First-principles data

PBEsol run on NiSi (Pnma, #62), randomly placed Nb atoms on Ni sites, Ni-site fraction 12%, overall site fraction 6.2/100 (remark: a cell changed shape, which a film might not allow; not fully relaxed) finished: typical distance from Nb to the nearest Nb = 3.32 Å, typical distance from Nb to the nearest Ni = 2.67 Å, typical distance from Nb to the nearest Si = 2.48 Å, typical distance from Ni to the nearest Ni = 2.64 Å, typical distance from Ni to the nearest Si = 2.28 Å, typical distance from Si to the nearest Si = 2.58 Å